First-principles data

1. monoclinic SiTi8 (C2/m, No. 12), NM calculation: r²SCAN volumetric mass density 4.70 g/cm^3, E_coh 4.81 eV per atom, total DOS at the Fermi energy 0.66 per eV per atom
2. α-ThSi2-type LaSi2 (I41/amd, No. 141): PBEsol average energy of a set of vacancies 0.99 eV
3. CaPb2TeO6 (R-3): r2SCAN+rVV10 ΔH_f -1.8 eV per atom
4. rhombohedral Co3FeTb2 (R-3m, No. 166): r²SCAN bulk modulus B 115 GPa
5. trigonal B6Ca3O18Ti2Zr (P-3, No. 147): r²SCAN shear modulus μ 63 GPa, elastic modulus 162 GPa
6. orthorhombic B3Hf2 (Cmcm, No. 63): r²SCAN ΔH_f -1.0 eV per atom
7. Ti3Sn (Pm-3m): r2SCAN+rVV10 Wulff shape elongation 1, flatness of the minimum-surface-energy crystal shape 1, area-averaged γ of the equilibrium crystal shape (ECS) 1.708 J/m2, energy of formation for a particle 5 nanometres in size -0.069 eV per atom
8. trigonal CoNi8 (P-3m1, No. 164): r²SCAN bulk modulus B 221 GPa
9. cubic As6Rh7Y4 (Im-3m, No. 229): r²SCAN cell volume per atom 17 Å³ per atom
10. tetragonal Nd5Sb4Te (I4/m, No. 87): r2SCAN+rVV10 (remark: 4f levels left out) calculated band-gap energy 0.0 eV
11. Cd4TeSe2S (I-42m): r²SCAN volumetric mass density 5.43 g/cm^3, energy relative to the most stable decomposition products 12 meV per atom, E_coh 2.53 eV per atom
12. rhombohedral AlGaO3 (R32, No. 155), neutral O vacancy: HSE06 M_tot(with vacancy) − M_tot(pristine) 0.00 μB
13. tetragonal BCo8Ni8Si32 (P4/mmm, No. 123), NM calculation: r²SCAN ΔH_f -0.3 eV per atom
14. MgCdGe2As4 (I-4), (100) surface: RPBE H adsorption energy (RPBE) 0.20 eV
15. (100) monoclinic GaMnNi3 surface (C2/c, No. 15): r²SCAN WF 4.7 eV
16. orthorhombic CdIn4Sb4Se (Imm2, No. 44): HSE06+D3 ΔH_f -0.2 eV per atom